First-principles data

Cl_O defect in amorphous Ga2O3, O position with first-shell Ga at 1.81, 1.89, 1.90 Å in the undefected host, EF at the CB minimum, (1/2)Cl2 and (1/2)O2 as energy references
functional: DD-PBE0
remark: a learned potential made the glass; not checked against measurements; one site in one model; the ion has left its site, so it's more like an interstitial near a neutral vacancy
formation energy (charge -1): 2.35 eV

substitutional Cl at the O site in a-InGaZnO with In:Ga:Zn = 1:3:2, host O site with Ga/Zn/Zn/In neighbours originally at 1.79/1.94/2.10/2.41 Å, EF at CB minimum, w.r.t. ½Cl2 and ½O2
functional: HSE06 (relaxed in HSE06)
remark: a learned potential made the glass; not checked against measurements; one site in one model; the ion has left its site, so it's more like an interstitial near a neutral vacancy
formation energy (charge -1): 1.98 eV

substitutional N at the O site in a-InGaZnO with In:Ga:Zn = 3:1:2, replacing O that had bonds to Zn (1.93 and 2.22 Å) and In (2.17 and 2.26 Å), n-type limit (EF at CBM), ½N2 and ½O2 reservoirs
functional: r2SCAN
remark: a learned potential made the glass; not checked against measurements, and a related check on crystals missed; one site in one model
formation energy (charge +1): 5.18 eV
formation energy (charge -1): 4.59 eV

CH3C(C)C(CH2)CH3 adsorbed on Ru(10-15)
functional: RPBE//rev-vdW-DF2
remark: the same calculation in rev-vdW-DF2 missed its lab check
formation energy (against CH4(g) and H2(g)): 5.71 eV

SiC on the Al-terminated (110) surface of Al3Ta
functional: RPBE//rev-vdW-DF2
remark: the same calculation in rev-vdW-DF2 missed its lab check
formation energy (against CH4(g), SiH4(g) and H2(g)): 2.19 eV

Ru(CH3)Cl(CO)3 on the Al-terminated (100) surface of RuAl
functional: r2SCAN+rVV10//rev-vdW-DF2
remark: the same calculation in rev-vdW-DF2 missed its lab check; some starts fell apart, so it may be short-lived
formation energy (against Ru(s), CH4(g), H2O(g), HCl(g) and H2(g)): 4.53 eV

ZnF adsorbed on Rh(111)
functional: r2SCAN+rVV10//rev-vdW-DF2
remark: the same calculation in rev-vdW-DF2 missed its lab check; the slab's lower magnetic state isn't used
formation energy (against Zn(s), HF(g) and H2(g)): -1.08 eV

F on O's site in amorphous In-Ga-Zn oxide (In:Ga:Zn = 2:1:1), at an O site originally bonded to In at 2.02 Å, In at 2.06 Å, In at 2.12 Å, Fermi level at the conduction band minimum, against ½F2 and ½O2
functional: HSE06
remark: a learned potential made the glass; not checked against measurements; one site in one model; the ion has left its site, so it's more like an interstitial near a neutral vacancy
formation energy (charge -1): -0.16 eV